a tetragonal Ge3Mo4V(101) slab in I4/mcm (film thickness 10.9 Å) was studied in vdW-DF3-opt1, where its average DOS within approximately ±0.2 eV of the Fermi level equals 0.766 states/eV per atom.
tetragonal Au5GaSr in I-4m2 was studied in HSE06, where its average DOS within approximately ±0.2 eV of the Fermi level equals 0.259 states/eV per atom.
The (110) surface of MgHf3N in Cmcm (6.3 Å film) was studied in HSE06, where its average DOS within approximately ±0.2 eV of the Fermi level equals 0.761 states/eV per atom.
tetragonal GaZn4Zr5 in P4/mmm was studied in SG4, where its average DOS within approximately ±0.2 eV of the Fermi level equals 0.652 states/eV per atom.
a monoclinic FeNiSe4(010) slab in P2_1/c (film thickness 11.6 Å) was studied in r²SCAN (remark: doubtful), where its average DOS within approximately ±0.2 eV of the Fermi level equals 0.366 states/eV per atom, its spin polarization near EF equals 19.54 % and its maximum local spin moment equals 1.804 μ_B.
a cubic FeMnTa2(110) slab in Fm-3m (film thickness 4.3 Å) was studied in r²SCAN, where its average DOS within approximately ±0.2 eV of the Fermi level equals 0.786 states/eV per atom, its spin polarization near EF equals -34.73 % and its maximum local spin moment equals 2.844 μ_B.
Within PBEsol, a hexagonal Ge2Nb3SiTi3(10-10) slab in P-62m (film thickness 11.8 Å) is found to have an average DOS within approximately ±0.2 eV of the Fermi level of 0.789 states/eV per atom.
a hexagonal Au3Pd(0001) slab in P6_3/mmc (film thickness 9.4 Å) was studied in r²SCAN (remark: doubtful), where its average DOS within approximately ±0.2 eV of the Fermi level equals 0.361 states/eV per atom.
Within HISS, a rhombohedral CaNiSrZn(11-20) slab in R3m (film thickness 4.2 Å) is found to have an average DOS within approximately ±0.2 eV of the Fermi level of 0.369 states/eV per atom.
Within LDA+U, a monoclinic CO5Ti4(100) slab in C2/m (film thickness 12.2 Å) is found to have an average DOS within approximately ±0.2 eV of the Fermi level of 0.324 states/eV per atom.
Within HSE06, a hexagonal trinickel aluminide(10-10) slab in P6_3/mmc (film thickness 8.7 Å) is found to have an average DOS within approximately ±0.2 eV of the Fermi level of 0.358 states/eV per atom, a spin polarization near EF of -6.55 % and a maximum local spin moment of 1.001 μ_B.
The (100) surface of Y2ScIn2 in P4/mbm (3.9 Å film) was studied in r2SCAN+D3(BJ), where its average DOS within approximately ±0.2 eV of the Fermi level equals 1.814 states/eV per atom.